| crystal | space group | method | calculated band gap Eg [eV] |
|---|---|---|---|
| Pd3TeS3Se2 | No. 156 | rev-vdW-DF2 | 0.00 |